Simulation summary

## three-N-backbonded Ga dangling bond plus NH$_{2}$ near the interface between Si$_{3}$N$_{4}$ and the polar faces of Al$_{0.25}$Ga$_{0.75}$N, 0.6 Å into the Al0.25Ga0.75N from interface 1, the metal face, (0001), of Al0.25Ga0.75N against Si3N4
HISS results
remark: one site in one model; a metastable level in HSE06; the glass itself may hold the carrier; a lower structure may be missing; the passivant also bonds to other atoms; the carrier is trapped on other atoms nearby; its depth differs with its charge; the same calculation in HSE06 missed its lab check
(+1/0) charge transition level above the VBM of Al$_{0.25}$Ga$_{0.75}$N: 0.84 eV